{"formula": "isolated neutral O–La atom pair", "case": "lowest electronic state found, relative to the separate atoms", "xc": "scalar-relativistic ωB97M-V", "remark": "not checked against measurements", "two-body interaction energy at 1.2 Å separation [eV]": 13.22, "two-body interaction energy at 1.3 Å separation [eV]": 3.482, "two-body interaction energy at 1.4 Å separation [eV]": -2.186, "two-body interaction energy at 1.5 Å separation [eV]": -5.443}
{"formula": "isolated neutral Cl–Ti atom pair", "case": "lowest electronic state found, relative to the separate atoms", "xc": "scalar-relativistic r2SCAN", "remark": "not checked against measurements; r2SCAN's free Ti atom has a configuration that isn't the lowest in CCSD(T)", "two-body interaction energy at 0.8 Å separation [eV]": 190.6, "two-body interaction energy at 0.9 Å separation [eV]": 115.8, "two-body interaction energy at 1 Å separation [eV]": 73.25, "two-body interaction energy at 1.1 Å separation [eV]": 48.64, "two-body interaction energy at 1.2 Å separation [eV]": 31.77, "two-body interaction energy at 1.3 Å separation [eV]": 19.72}
{"formula": "isolated neutral P–Hg atom pair", "case": "lowest electronic state found, relative to the separate atoms", "xc": "scalar-relativistic r2SCAN", "remark": "not checked against measurements", "two-body interaction energy at 0.25 Å separation [eV]": 11086.5, "two-body interaction energy at 0.3 Å separation [eV]": 7105.7, "two-body interaction energy at 0.35 Å separation [eV]": 4787.9, "two-body interaction energy at 0.4 Å separation [eV]": 3335.2, "two-body interaction energy at 0.45 Å separation [eV]": 2371.1, "two-body interaction energy at 0.5 Å separation [eV]": 1720.5}
{"formula": "isolated neutral C–Os atom pair", "case": "lowest electronic state found, relative to the separate atoms", "xc": "scalar-relativistic PBE0", "remark": "not checked against measurements; lacks spin-orbit coupling, which matters here", "two-body interaction energy at 0.8 Å separation [eV]": 122.7, "two-body interaction energy at 0.9 Å separation [eV]": 67.82, "two-body interaction energy at 1 Å separation [eV]": 36.22, "two-body interaction energy at 1.1 Å separation [eV]": 17.61, "two-body interaction energy at 1.2 Å separation [eV]": 6.413, "two-body interaction energy at 1.3 Å separation [eV]": -0.170}
{"formula": "isolated neutral Ga–Y atom pair", "case": "lowest electronic state found, relative to the separate atoms", "xc": "scalar-relativistic r2SCAN", "remark": "not checked against measurements", "two-body interaction energy at 0.3 Å separation [eV]": 7799.4, "two-body interaction energy at 0.35 Å separation [eV]": 5244.1, "two-body interaction energy at 0.4 Å separation [eV]": 3655.4, "two-body interaction energy at 0.45 Å separation [eV]": 2602.5, "two-body interaction energy at 0.5 Å separation [eV]": 1910.9, "two-body interaction energy at 0.6 Å separation [eV]": 1063.8}
{"formula": "isolated neutral Ar–Pt atom pair", "case": "lowest electronic state found, relative to the separate atoms", "xc": "scalar-relativistic r2SCAN", "remark": "not checked against measurements", "two-body interaction energy at 0.3 Å separation [eV]": 8116.3, "two-body interaction energy at 0.35 Å separation [eV]": 5451.4, "two-body interaction energy at 0.4 Å separation [eV]": 3772.1, "two-body interaction energy at 0.45 Å separation [eV]": 2664.1, "two-body interaction energy at 0.5 Å separation [eV]": 1926.3, "two-body interaction energy at 0.6 Å separation [eV]": 1076.8}
{"formula": "an isolated pair of neutral Zn and Hf atoms", "case": "lowest electronic state found, relative to the separate atoms", "xc": "scalar-relativistic MP2", "remark": "not checked against measurements; lacks spin-orbit coupling, which matters here; less sure, as one determinant describes the pair poorly", "two-body interaction energy at 1.8 Å separation [eV]": 5.745, "two-body interaction energy at 2 Å separation [eV]": 2.781, "two-body interaction energy at 2.2 Å separation [eV]": 1.167}
{"formula": "isolated neutral Ar–Zn atom pair", "case": "lowest electronic state found, relative to the separate atoms", "xc": "scalar-relativistic CCSD(T)", "remark": "not checked against measurements", "two-body interaction energy at 1.8 Å separation [eV]": 4.336, "two-body interaction energy at 2 Å separation [eV]": 2.430, "two-body interaction energy at 2.2 Å separation [eV]": 1.422, "two-body interaction energy at 2.4 Å separation [eV]": 0.844, "two-body interaction energy at 2.6 Å separation [eV]": 0.498, "two-body interaction energy at 2.8 Å separation [eV]": 0.289}
{"formula": "isolated neutral H–Bi atom pair", "case": "lowest electronic state found, relative to the separate atoms", "xc": "scalar-relativistic LDA", "remark": "not checked against measurements; lacks spin-orbit coupling, which matters here", "two-body interaction energy at 0.5 Å separation [eV]": 150.8, "two-body interaction energy at 0.6 Å separation [eV]": 86.50, "two-body interaction energy at 0.7 Å separation [eV]": 51.84, "two-body interaction energy at 0.8 Å separation [eV]": 31.62, "two-body interaction energy at 0.9 Å separation [eV]": 19.07, "two-body interaction energy at 1 Å separation [eV]": 11.01}
{"formula": "an isolated pair of neutral V and Tc atoms", "case": "lowest electronic state found, relative to the separate atoms", "xc": "scalar-relativistic CCSD(T)", "remark": "not checked against measurements", "two-body interaction energy at 0.3 Å separation [eV]": 6742.8, "two-body interaction energy at 0.35 Å separation [eV]": 4498.9, "two-body interaction energy at 0.4 Å separation [eV]": 3131.4, "two-body interaction energy at 0.45 Å separation [eV]": 2250.1, "two-body interaction energy at 0.5 Å separation [eV]": 1651.5, "two-body interaction energy at 0.6 Å separation [eV]": 937.0}
{"formula": "isolated neutral S–Os atom pair", "case": "lowest electronic state found, relative to the separate atoms", "xc": "scalar-relativistic Hartree-Fock", "remark": "not checked against measurements", "two-body interaction energy at 0.7 Å separation [eV]": 550.8, "two-body interaction energy at 0.8 Å separation [eV]": 336.9, "two-body interaction energy at 0.9 Å separation [eV]": 207.5}
{"formula": "isolated neutral Cs–Tl atom pair", "case": "lowest electronic state found, relative to the separate atoms", "xc": "scalar-relativistic Hartree-Fock", "remark": "not checked against measurements; lacks spin-orbit coupling, which matters here", "two-body interaction energy at 1.2 Å separation [eV]": 168.8, "two-body interaction energy at 1.3 Å separation [eV]": 114.5, "two-body interaction energy at 1.4 Å separation [eV]": 79.20, "two-body interaction energy at 1.5 Å separation [eV]": 55.74, "two-body interaction energy at 1.6 Å separation [eV]": 39.78, "two-body interaction energy at 1.8 Å separation [eV]": 20.95}